Computed values

crystal, symmetry, system, method, remark, result
the aqueous reaction H2O2 + GeF(SiH3)3 → H2O + GeF(SiH3)2(OSiH3), -, "undissociated molecules at 1 mol/L in pure water, no explicit solvent", DLPNO-CCSD(T)/CBS//B3LYP-D4 plus ωB97M-V/SMD solvation, checked against only a few measurements, reaction free energy at 25 °C -445.9 kJ mol⁻¹
"amorphous SiO₂ with a methylated surface, used as a model of SiOCH, having 2.8 Si-CH₃ and 1.4 OH per square nanometer", -, "reaction Ru(acac)2(CO)2 → Ru(acac)2(CO)* + CO (Ru(acac)2(CO)2 = bis(acetylacetonato)dicarbonylruthenium), surface cell area 1.45 nm², p = 10 Pa", transition-state theory on rev-vdW-DF2//r2SCAN+rVV10, this method missed its lab check on sticking probabilities; one patch of a glass that a learned potential made; the slab may have a lower form; with estimated vibrations, "common logarithm of the net per-site reaction rate in s⁻¹ at 150 °C, competition from other reactions ignored -14.6; common logarithm of the net per-site reaction rate in s⁻¹ at 250 °C, competition from other reactions ignored -12.4; common logarithm of the net per-site reaction rate in s⁻¹ at 350 °C, competition from other reactions ignored -10.9; common logarithm of the net per-site reaction rate in s⁻¹ at 450 °C, competition from other reactions ignored -9.8"
the gas-phase dissociative ionization e⁻ + RuOF3 → RuF3⁺ + O + 2 e⁻, -, -, PBE0-D3(BJ)//ωB97X-D3(BJ), not checked against measurements; a ground state's spin is unsure, thermochemical threshold at 0 K 14.43 eV
Ca2MgPt2, Immm, -, PBEsol + Boltzmann transport, the same calculation in r2SCAN missed its lab check, "electron mean free path λ along a at 295 K, from the ρλ product and the phonon-limited resistivity 16.6 nm; λ_b at 295 K, electron mean free path from (ρλ)_b/ρ_ph,b 15.5 nm; electron mean free path in the c direction at 295 K, as the ρλ product over the electron-phonon resistivity 16.6 nm; current-weighted electron MFP along a at 295 K 17.7 nm; current-weighted average electronic mean free path in the b direction at 295 K 16.8 nm; λ_e along c (current-weighted, T = 295 K) 18.6 nm"
hexagonal lanthana, "P-3m1, trigonal", "O monovacancy (V_{O}), charge +1, spin 1/2, on the O site with 6 La at a mean 2.73 Å, about D3d symmetry, nucleus: O with 4 La at 2.36 to 2.48 Å, 2.36 Å from the atom with the most spin, mean of 6 alike", r2SCAN on HSE06 geometries, in a test radical the isotropic part was over 25% off the all-electron value, isotropic ¹⁷O HFCC -2.85 MHz; ¹⁷O dipolar hyperfine coupling T (A∥ = a_iso + 2T) -1.07 MHz
bare Ru(0001), -, "surface Ru atom (bonded to 9 Ru, and to Al and C of the adsorbate; 0.1 Å above the adsorbate-free surface's top heavy atom; one of 2 alike) beside intact adsorbed AlMe2Cl, coverage 0.99 per nm²", RPBE ΔSCF on r2SCAN+rVV10 geometries, "its lab check passed, but had no case like this; at best metastable, as a reacted form is lower", "Ru 3d5/2 binding energy (referenced to the Fermi level, calibrated to one measured line) 279.70 eV; XPS chemical shift of Ru 3d5/2 from the substrate component -0.29 eV"
gaseous Sc(acnac)3, -, acnac: 4-methylamino-3-penten-2-onato, PBE0-D3(BJ), -, permanent dipole moment 2.04 D; highest occupied molecular orbital (HOMO) energy -5.68 eV; calculated HOMO–LUMO gap 4.77 eV; ZPE 1208.8 kJ mol⁻¹; entropy at 298 K and standard pressure 790 J/(mol K); harmonic wavenumber of the strongest infrared band 1576 1/cm
splitting of SiF₃(NCO)⁺ in vacuum into neutral SiF₃ and the NCO cation, -, -, ωB97M-V//ωB97X-D3(BJ), not checked against measurements, ΔE_diss(0 K) 5.33 eV